gas-phase dissociative electron attachment e⁻ + In(EtCp)Me2 → InMe2⁻ + EtCp by B2GP-PLYP-D3(BJ)//ωB97X-D3(BJ) (remark: not checked against measurements) -> thermochemical threshold energy at 0 K 1.44 eV